DFT results

Sr$_2$AgSn$_5$ in I4mm, No. 107; r²SCAN; mean atoms-in-molecules (AIM) charge on Sr 1.36 e; mean atoms-in-molecules (AIM) charge on Ag -0.59 e; mean atoms-in-molecules (AIM) charge on Sn -0.43 e
Cs$_2$LiPO$_4$ in Cmc2$_1$, No. 36; r²SCAN; energy separation between the two highest valence bands 0.00 eV
LaCuGe in P6$_3$/mmc, No. 194; r²SCAN; reflectance at 450 nm 40 %; reflectance at 550 nm 41 %; reflectance at 633 nm 45 %; reflectance at 650 nm 46 %
CuSn(PO$_4$)$_2$ in P2$_1$/m, No. 11; r2SCAN shifted to the HSE06 gap; refractive index n at 26° from [100] (λ = 589 nm) 1.66; n (λ = 589 nm, E at 24° to b) 1.72; n (λ = 589 nm, E at 37° to c) 1.73
tetragonal ErRh₂Ge₂ in I4/mmm; r²SCAN; nearest-neighbour bond length d(Rh–Ge) 2.43 Å; nearest-neighbour bond length d(Er–Ge) 3.15 Å
Sc$_2$PtAu in Amm2, No. 38; r²SCAN; N_3d(E$_F$) of Sc in states/(eV·Sc atom) 0.77; N_5d(E$_F$) of Pt in states/(eV·Pt atom) 0.096; N_5d(E$_F$) of Au in states/(eV·Au atom) 0.040
Na$_2$SrMgBi$_2$ in Pmc2$_1$, No. 26; r2SCAN+rVV10; single-crystal elastic constant C44 15.3 GPa; single-crystal elastic constant C55 21.9 GPa; single-crystal elastic constant C66 6.9 GPa
Rb$_2$CoAgH$_6$ in P$\bar{3}$m1, No. 164; r²SCAN; c-axis hole mass m$_h$,c 5.0 mₑ
Na2CaMnCl6 in R3; r2SCAN+U+rVV10; calculated electronic band gap 4.94 eV
TiZn$_2$In in P4/mmm, No. 123; r²SCAN; V/N 16.5 A^3/atom
KYI4 in C2/m; r2SCAN + SOC; valence-band spin-splitting energy 0.00 meV; linear-in-k valence-band spin-splitting parameter 0.00 eV Å; spin splitting Δ$_{CB}$ 0.00 meV; spin-splitting coefficient α$_{CB}$ 0.00 eV Å
CsLiZnS$_2$ in I$\bar{4}$m2, No. 119; r²SCAN; single-crystal elastic constant C11 77.1 GPa; single-crystal elastic constant C12 11.3 GPa; single-crystal elastic constant C13 19.0 GPa; single-crystal elastic constant C33 51.3 GPa; single-crystal elastic constant C44 19.2 GPa; single-crystal elastic constant C66 25.2 GPa